First-principles data

[DFT-PBEsol] Sr2MnO3Cl (P4/nmm): net spin moment = 0.57 Bohr magnetons per atom
[MACE-MPA-0 (machine-learned potential)] Na2Cu2CrTe4 (C2/m), (0 1 0) surface plane, t_film = 7.9 Å: surface energy σ = 0.35 J m-2
[PET-OMAD-S (machine-learned potential)] Pd3InAs (P1), In-site Ge (Ge_In) (site 1 of 2), 1 in every 6 substituted: energy of substitution = 0.05 eV
[DFT (LDA)] ScRhCuAl (F-43m), (1 1 0) surface plane, t_film = 6.5 Å: N(E) within ~0.2 eV of E_F = 0.643 states/eV per atom
[DFT-HSE06] Cs2PbBr4 (C2/m): ΔE_f = -1.60 eV atom⁻¹
[DFT (LDA)] Cu2InSb (Pmc2_1): N(E) within ~0.4 eV of E_F = 0.303 states/eV per atom
[mBEEF] As8Se3 (R-3m), Br substituting for Se (6-fold site), 1 in 12: N(E) within ~0.4 eV of E_F = 0.190 states/eV per atom
[rev-vdW-DF2] Rh3Ga, (111)-oriented film, ~13 Å thick: E_vac − E_F = 5.19 eV
[DFT-HSE06] GaB4As2P2Sb (P1): mean As–neighbor distance (3 nearest neighbors) = 2.088 Å
[DFT-r2SCAN] Ca3MgN (Pm-3m), O substituting for N, 1 in 7: unit-cell parameter a = 4.995 Å, average distance from the dopant site to its 6 nearest neighbors = 2.538 Å, volume change per atom = -0.323 %
[HISS] Co2AuCuSn4 (P-3m1), (10-10) surface plane, t_film = 10.5 Å: calculated band gap E_g = 0.00 eV
[DFT-r2SCAN] Hf6GaBi2 (P-62m), neutral Hf vacancy (V_Hf) (11-fold site), 27 atoms/cell: average nearest-neighbor outward relaxation at the defect site = -0.039 Å, maximum host-atom displacement Δr_max = 0.123 Å
[DFT-PBEsol] VIr2Zn (P4/mmm), (1 1 0) surface plane, t_film = 5.9 Å: surface energy σ = 2.79 J m-2
[DFT-r2SCAN] BaPd2InAl (P4/nmm), (1 0 0) surface plane, t_film = 4.6 Å: E_vac − E_F = 2.17 eV
[HISS] PdAg3 (P6_3/mmc), (0001) surface plane, t_film = 11.6 Å (remark: doubtful: it includes the strain energy of another functional's geometry): surface energy σ = 0.88 J m-2
[HSE12] Zr3CoNi2Al3 (P-62m), (10-10) surface, 11.7 Å film: calculated band gap E_g = 0.00 eV
[DFT-HSE06] La4YCu5 (P4/mmm), (1 1 0) surface plane, t_film = 7.5 Å: N(E) within ~0.2 eV of E_F = 0.700 states/eV per atom
[DFT-HSE06] CdO (cadmium oxide) (I4/m), (1 0 1) surface plane, t_film = 10.4 Å: electron affinity = 4.32 eV
[DFT-PBEsol] Ta6Nb, (100) film, about 10 Å thick ({210} on the underlying cubic axes), with V for the outermost Ta: E_vac − E_F = 4.20 eV
[optPBE-vdW] PuOBr (plutonium oxybromide) (P4/nmm), (1 0 0) surface plane, t_film = 10.1 Å: maximum site-projected spin moment = 5.026 Bohr magnetons
[HSE06+D3] ScSiTe3 (P-31m), 2D sheet, thickness 1 layer: calculated band gap E_g = 1.33 eV
[MACE-MPA-0 (machine-learned potential)] ZnTe (F-43m), Si substituting for Zn, 1 in 16: energy of substitution = 2.35 eV
[PBEsol+D3(BJ)] CaSbO4 (P-1): calculated largest E_g near the Fermi energy = 2.610 eV, calculated gap between the highest occupied and lowest unoccupied levels = 2.610 eV
[DFT-HSE06] Pt6Cu5Sb, (001)-oriented film, thickness ≈ 12 Å, indices referred to the ordered cell, Ag substituted for the outermost Cu: N(E) within ~0.2 eV of E_F = 0.301 states/eV per atom